Tl3La2UTe6 (C2/m) by r2SCAN+rVV10 shifted to the HSE06 gap -> n∞ 2.95, electronic contribution to the dielectric constant 8.69, refractive index at a wavelength of 589 nm 3.01, Δn (long-wavelength limit) 0.107, birefringence (λ = 589 nm) 0.289, E_onset (direct absorption, α = 1/μm) 1.38 eV
RbCuIrBr6 (C2) by r2SCAN+rVV10 -> electron eff. mass (5° off the (100) normal) 5.8 m_0, electron effective mass along a direction 5° from [001] 12 m_0, effective mass of electrons along the crystallographic b axis 18 m_0